Simulation summary

RPBE run on a 2-atom Al cluster on Ru(0001), with a quarter layer of O in hcp hollows (2×2), lowest form found, unreacted with the surface (remark: the same calculation in r2SCAN+rVV10 missed its lab check; rests on an intact structure that is metastable against reacting with the surface) finished: energy per atom to break the cluster up completely into isolated adatoms on the surface = 0.00 eV, energy to remove one atom from the cluster as an isolated adatom = -0.01 eV, energy per metal atom referenced to the bulk phase of the metal = -0.18 eV, energy released per atom on forming the adsorbed cluster from free gas-phase atoms (positive if exothermic) = 3.34 eV